Simulation summary

ThPt3 (space group Pm-3m) | PBEsol | formation energy -1.06 eV/atom
Ge4Se3S (space group Pm-3m) | PBE | formation energy -0.20 eV/atom
KZnCoF6 (space group C2/m) | PBE+U | formation energy -2.56 eV/atom
HfTiNbWN4 (space group P2/m) | PET-OMat-S (machine-learned potential) | formation energy -1.11 eV/atom
Hf4ZrC2N3 (space group Imm2) | PBE+SOC (remark: doubtful: it includes the strain energy of another functional's geometry) | formation energy -1.61 eV/atom
Y2CoZn4Pb4 (space group Pmm2) | PBEsol (remark: doubtful: it includes the strain energy of another functional's geometry) | formation energy -0.14 eV/atom
Ba2NbPbO6 (space group Amm2) | r²SCAN | formation energy -2.59 eV/atom
HfZrAlN3 (space group P3m1) | PBEsol | formation energy -1.65 eV/atom